Calculated properties

Formula; Symmetry; System; Theory; Remark; Result
diffusion of the interstitial N along the coincidence interface of Al3Sc(111) with O-terminated α-quartz SiO2(0001); -; surface cell ratio 3:4, misorientation 30°, ε1 = 1.7% and ε2 = 1.7% in SiO₂; r²SCAN; "this method missed its lab check; an idealized interface; a lower structure may exist"; segregation energy relative to the same defect in bulk Al₃Sc (negative = favourable) -1.86 eV
monoclinic ZrO2; P21/c; Nb on Zr's site next to a vacancy of O, charge -1, spin 1, on the O site with 4 Zr at a mean 2.21 Å, about C1 symmetry, nucleus: Nb with 6 O at 2.12 to 2.27 Å, part of the defect and with the most spin; PBEsol on HSE06 geometries; not checked against measurements; ⁹³Nb quadrupolar coupling constant (C_Q) -23.8 MHz
reaction of [Sn(CH₃N₅)(OH)(H₂O)₂]⁺ with CH₂N₅⁻ in water yielding dissolved [Sn(CH₂N₅)(CH₃N₅)(OH)] plus 2 H₂O; -; ligand, in any protonation state: 5-aminotetrazolate; LC-ωPBE-D3(BJ)/SMD//B3LYP-D4 with no outer waters; "the same calculation in ωB97M-V/SMD missed its lab check; the method's mean absolute error on like measurements is 10.4 log units"; log K for binding at 25 °C 7.3
ZrSi₂ (100) surface; Cmcm, No. 63; C49 structure, axes c < a < b, 16.6 Å slab relaxed in the 1×1 cell, cut through an atomic plane whose atoms are split between the two faces, 1 Zr + 1 Si per cell outermost on one face and 1 Zr + 3 Si per cell on the other, face with 1 Zr + 1 Si per cell outermost, Zr atom 1.71 Å below the outermost atom; r²SCAN; r2SCAN probably overstates the clean faces' magnetism; "vertical shift from the bulk lattice site (positive towards the vacuum) 0.09 Å; lateral displacement relative to the bulk-terminated position 0.26 Å; q_Bader 1.34 e; nearest Zr–Si separation 2.668 Å; magnetic moment on the atom 0.04 Bohr magnetons"
amorphous Si3N4 with 4.3 NH2 and 4.3 NH per nm²; -; "etch step (*N)SiF3 + HCl(g) → *NH + SiClF3(g) (HCl breaking the last Si-N back bond; once the site has reacted with 2 HF), at the Si that starts bonded to F at 1.58, F at 1.58, F at 1.58 and N at 1.67 Å, whose 1.67 Å bond breaks, 1.16 nm² cell"; transition-state theory on HSE06-D3(BJ)//r2SCAN+rVV10; "r2SCAN+rVV10 missed its lab check on barriers; a higher saddle may lie on the way; a proton is already shared or passed in the adsorbed state; its edge-sharing tetrahedra may be unusually reactive; one patch of a glass that a learned potential made; one site of one small amorphous model; the surface is metastable, as it has a lower form"; "log10 of the forward rate constant (s⁻¹) at 25 °C, starting from the adsorbed reactant -12.2; log10 of the forward rate constant (s⁻¹) at 250 °C, starting from the adsorbed reactant -1.7; log10 of the forward rate constant (s⁻¹) at 600 °C, starting from the adsorbed reactant 4.0"
H₂O(ads) on Mo(321) with an initial acetylacetonate coverage of 1.8 per nm²; -; 1.67 nm² cell, acac: acetylacetonate; optB88-vdW//rev-vdW-DF2; "the same calculation in rev-vdW-DF2 missed its lab check on clean surfaces; the layer has a lower arrangement that the search missed"; adsorption energy E_ads (negative = bound) -0.74 eV
wurtzite BeO; P63mc; B on Be's site next to interstitial H, in its lowest form at each charge; r²SCAN; "the pair may not be bound; not checked against measurements"; "defect relaxation volume in charge state +2 at E_F = E_VBM 3.5 Å3; relaxation volume in charge state +2 with the Fermi level at the conduction band minimum 19.3 Å3; sensitivity of the defect formation energy to biaxial tensile strain in the (001) plane, charge state +2, electron chemical potential at the VBM 54 meV/%; dE_f/dε for uniaxial stress ∥ [100] (ε > 0 in tension, q = +2, E_F = E_VBM, min. over orientations) 18 meV/%; strain coefficient of the formation energy (tension positive) for uniaxial loading along [100] with free lateral relaxation, most positive over orientations, charge +2, Fermi level at E_V 25 meV/%"
sinoite (Si₂N₂O); -; B-for-Si substitution, spin magnetic moments of 1 and 0 μB in charge states 0 and -1, respectively; HISS; "from an extrapolated curve; such barriers missed their lab check, and real ones can be far lower"; classical hole trapping barrier from configuration-coordinate potential energy curves, defect charge -1 before capture 0.08 eV